First-principles data

an As dangling bond (backed by two Ga and one In) near the interface of Al2O3 on In0.5Ga0.5As(110), 1.0 Å into the In0.5Ga0.5As from interface 2, the lower (110) face of In0.5Ga0.5As against Al2O3 by HSE06 (remark: one site in one model; this method missed its lab check) => isotropic As-75 hyperfine coupling constant of the atom with the largest spin density, charge state 0 50.5 MHz
arsenic replacing a dangling-bond silicon atom back-bonded to three oxygen atoms close to the interface of SiO2 with the polar surfaces of 4H-SiC, a-SiO2, 4.6 Å from interface 1 with the Si-terminated (0001) face of 4H-SiC by HSE06 (remark: one site in one model; this method missed its lab check) => isotropic As-75 hyperfine coupling constant of the atom with the largest spin density, charge state -1 11.7 MHz